Computed values

* orthorhombic Zr2Pd5Pt (Pbam, No. 55): r²SCAN mean Bader basin volume (Zr) 12.3 Å³, mean Bader basin volume (Pd) 16.8 Å³, mean Bader basin volume (Pt) 19.4 Å³
* tetragonal Ca5In4Sn (P4/mmm, No. 123): r²SCAN (remark: metallic, and in good metals electrons carry most of the heat) bulk over shear modulus 1.79, longitudinal sound speed 3.83 km/s, transverse sound speed 2.17 km/s, mean sound speed 2.41 km/s, Debye temperature 236 K, minimum lattice thermal conductivity 0.49 W/(m K)